| Formula | Case | Functional | Remark | Result |
|---|---|---|---|---|
| SiH3N(CH3)2 bound to the Si-terminated (210) face of TiSi (unit cell with b < c < a) | - | RPBE//rev-vdW-DF2 | the same calculation in rev-vdW-DF2 missed its lab check | adsorption energy E_ads (negative = bound) -0.42 eV; formation energy referenced to gas-phase CH4, NH3, SiH4 and H2 1.71 eV |
| BH3 adsorbed on Cu(111) | - | rev-vdW-DF2 | this method missed its lab check | adsorption energy E_ads (negative = bound) -1.43 eV |
| CF2 precursor or reactant on an unpassivated α-Al2O3(0001) surface | coverage 0.73 per nm², intact | RPBE-D3//r2SCAN+rVV10 | not checked against measurements; at best metastable, as a reacted form is lower in r2SCAN+rVV10 | adsorption energy (negative if bound) -1.15 eV |
| Cr(CO)6 adsorbed at the bare (101) facet of anatase-phase TiO2 | coverage 0.86 per nm², intact | r2SCAN+rVV10 | not checked against measurements | adsorption energy (negative if bound) -0.87 eV |
| HfI4 adsorbed on amorphous SiO2 with 2.1 OSiMe3 and 2.1 OH per nm² | coverage 0.69 per nm², intact | RPBE-D3//r2SCAN+rVV10 | not checked against measurements; distant slab atoms move, so it may depend on the cell's size; one small patch, and a learned potential made the glass; the surface is metastable, as it has a lower form | adsorption energy (negative if bound) -0.90 eV |
| acetylacetone (enol) adsorbed on hydroxylated monoclinic HfO2(-111), with 2.3 terminal OH and 2.3 bridging OH per nm² | coverage 0.76 per nm², intact | RPBE-D3//r2SCAN+rVV10 | not checked against measurements; at best metastable, as a reacted form is lower in r2SCAN+rVV10; a bond of the surface opens | adsorption energy (negative if bound) -0.76 eV |
| adsorbed CH3Cl on ε-TaN(10-11) (N termination) | - | optB88-vdW//rev-vdW-DF2 | the same calculation in rev-vdW-DF2 missed its lab check | adsorption energy E_ads (negative = bound) -1.18 eV; energy of formation from CH4(g), HCl(g) and H2(g) -0.36 eV |
| adsorbed CH2CHCHCH2 on Ir(111) | - | optB88-vdW//rev-vdW-DF2 | the same calculation in rev-vdW-DF2 missed its lab check | adsorption energy E_ads (negative = bound) -2.30 eV; ΔE_form (ref. CH4(g) and H2(g)) 2.40 eV |